formula	case	functional	remark	result
C2H6(a) → C2H5(a) + H(a) on RuAl(110)-Al/Ru	-	RPBE//rev-vdW-DF2	not checked against measurements	ΔE of reaction with adsorbates at infinite separation 0.14 eV
the reaction CCO* → C2* + O* on Al/Cu-terminated η2-CuAl(001) (axes b < c < a)	-	rev-vdW-DF2	not checked against measurements	ΔE of reaction with adsorbates at infinite separation -0.35 eV
the reaction Hf(NH)F2* → HfF2* + NH* on Hf/N-terminated HfN(100)	-	optB88-vdW//rev-vdW-DF2	this method puts whole depositions too far uphill	ΔE of reaction with adsorbates at infinite separation 1.33 eV
loss of fluorine from Al(CH3CH(CH2)CH3)2F* to form Al(CH3CH(CH2)CH3)2* and F* on aluminum-terminated NiAl(100)	-	RPBE//rev-vdW-DF2	this method puts whole depositions too far uphill	ΔE of reaction with adsorbates at infinite separation -0.15 eV
N2O* → NO* + N* on Rh(111) precovered with 3.0 PF3/nm²	1.01 nm² of surface per periodic cell	optB88-vdW//rev-vdW-DF2	not checked against measurements	ΔE of reaction with adsorbates at infinite separation -1.82 eV
*HCOOH → *COOH + *H on Mo(110) predosed with oxygen to 6.2 atoms nm⁻²	1.12 nm² of surface per periodic cell	optB88-vdW//rev-vdW-DF2	not checked against measurements	ΔE of reaction with adsorbates at infinite separation -0.36 eV
the reaction SiH2OC(CH3)(CHC(CH3)(O))* → acac* + SiH2* on Ir(100)	acac: acetylacetonate	optB88-vdW//rev-vdW-DF2	not checked against measurements	ΔE of reaction with adsorbates at infinite separation 0.06 eV
a-SiO2 surface with an areal OH density of 4.1 × 10¹⁴ cm⁻²	reaction O-H* + O-Sn(OH)3* → (O)2Sn(OH)2* + H2O (condensation; following O-H* + SnCl4 → O-SnCl3* + HCl and then O-SnCl3* + H2O → O-SnCl2(OH)* + HCl and then O-SnCl2(OH)* + H2O → O-SnCl(OH)2* + HCl and then O-SnCl(OH)2* + H2O → O-Sn(OH)3* + HCl; the grafted Sn is bonded to one O and one OH of the surface), calculated in a cell of 1.45 square nanometers	r2SCAN+rVV10	not checked against measurements; one patch of a glass that a learned potential made	reaction energy ΔE with the products at infinite separation 0.58 eV; ΔE to the adsorbed products (before desorption) -0.34 eV; volatile by-product desorption energy 0.92 eV